Computed values

When C on Si's site next to F on O's site in α-quartz SiO2 in P3221 (charge 0, spin 1/2, about C1 symmetry, nucleus: O with 1 C at 1.36 Å and 1 Si at 1.64 Å, 1.36 Å from the atom with the most spin) is calculated with hybrid DFT (HSE06), the a_iso(¹⁷O) is -13.4 MHz, the b(¹⁷O) in A∥ = a + 2b is -17.2 MHz, the electric quadrupole interaction constant eQV_zz/h of O-17 is -9.24 MHz, the asymmetry parameter η is 0.42, the ∫(ρ↑ − ρ↓) dV over the atom's Voronoi cell is 0.090 electrons and the s contribution to the site's PAW-sphere spin magnetisation is 0.002 electrons.
We ran r2SCAN on HSE06 geometries on a chromium-on-hafnium substitution in monoclinic hafnium oxide in No. 14 (charge -2, spin 2, about C1 symmetry, nucleus: O with 2 Hf at 1.97 to 2.08 Å and 1 Cr at 1.98 Å, 1.98 Å from the atom with the most spin) (remark: in a test radical the isotropic part was over 25% off the all-electron value) and found that its a_iso(¹⁷O) is -0.64 MHz and its b(¹⁷O) in A∥ = a + 2b is 0.71 MHz.